Calculated properties

Calculations on Cu substituting for Ge in HfGeO4 [I41/a] (1 in 4) with HSE06 hybrid DFT yield a calculated largest gap near E_F of 4.071 eV, a calculated energy gap between occupied and unoccupied states of 1.639 eV, a net spin magnetization integrated over the cell of 1 Bohr magnetons and a maximum spin magnetic moment on a single atom of 0.366 Bohr magnetons.

With r2SCAN+rVV10, we obtain for Y6In3O2 (101) [I4/mmm] (13.7-Å-thick slab) an E_surf of 1.2 J m⁻².

With HISS, we obtain for CsZnInP2 (010) [C2/m] (4.2-Å-thick slab) a valence band maximum below the vacuum level of 4.5 eV.

Calculations on ScNi2Ge2 [I4/mmm] with SevenNet-l3i5 (machine-learned potential) yield a cell volume per atom of 15 A^3/atom.

With WC, we obtain for zinc substituting for platinum in A15 Nb3Pt (substituted fraction x = 1/8) (remark: doubtful: it includes the strain energy of another functional's geometry) a substitution energy E_sub of 1.2 eV.

Calculations on molybdenum substituting for aluminum in Co2AlSi2 [P-3m1] (substituted fraction x = 1/6) with r2SCAN meta-GGA yield a substitution energy E_sub of 2.2 eV.

Calculations on the neutral iridium vacancy (site 1 of 5) in ScHf3Ir12 [P4/mmm] (32-atom cell, μ_i = μ_i(pure element)) with DFT (PBEsol) yield a defect formation enthalpy ΔH_f of 2.8 eV.

With HSE06 hybrid DFT, we obtain for a neutral O vacancy (4-fold site) in BiFeAl2O6 [R3] (40-atom cell, from the pure elements) (remark: not the ground state; doubtful: it includes the strain energy of another functional's geometry) a defect formation enthalpy ΔH_f of 3.4 eV.